Simulation summary

## CaMoO₄ [I4₁/amd]
r²SCAN+rVV10 results
formation energy per atom: -2.74 eV atom⁻¹
expt.: CaMoO4 (tetragonal, I41/a): formation enthalpy = -2.6705 eV/atom (298 K)

## TiSiGe [Fdd2]
AM05 results
remark: doubtful: it includes the strain energy of another functional's geometry
formation energy per atom: -0.60 eV atom⁻¹

## Y3AsS2 [P-3m1]
r²SCAN-L results
remark: doubtful: it includes the strain energy of another functional's geometry
formation energy per atom: -2.04 eV atom⁻¹

## VFe2NiPt2 [I4mm]
SevenNet-0 (machine-learned potential) results
formation energy per atom: -0.23 eV atom⁻¹

## Sn₄PtS₈Se₂ [P3m1]
PET-MAD-S 1.6+D3(BJ) (machine-learned potential) results
formation energy per atom: -0.56 eV atom⁻¹

## Zr₃HfTi₂Ge₂P [Amm2]
DFT (r2SCAN) results
formation energy per atom: -0.98 eV atom⁻¹

## Sc8Ir2Cu3AuIn2 [Pm]
vdW-DF2 results
remark: doubtful: it includes the strain energy of another functional's geometry
formation energy per atom: -0.59 eV atom⁻¹

## La₃RhO₇ [Cmcm]
DFT (PBEsol) results
formation energy per atom: -2.64 eV atom⁻¹

## α-PbO2-type GeO₂
DFT (r2SCAN) results
formation energy per atom: -1.83 eV atom⁻¹
expt.: GeO2 (phase not stated): formation enthalpy = -538 kJ/mol, or -1.86 eV/atom (298 K)

## B₄PN₃ [Imm2]
MACE-MPA-0 (machine-learned potential) results
remark: doubtful: it includes the strain energy of another functional's geometry
formation energy per atom: -0.61 eV atom⁻¹

## Al₂B₄N₅P [R3], 2D form, 1L
PBEsol+D3 results
remark: doubtful: it includes the strain energy of another functional's geometry
formation energy per atom: -0.71 eV atom⁻¹

## Sb3Se4 [C2/m]
r²SCAN+D3(BJ) results
remark: doubtful: the cell's symmetry or starting geometry may have kept it from a lower structure
formation energy per atom: -0.18 eV atom⁻¹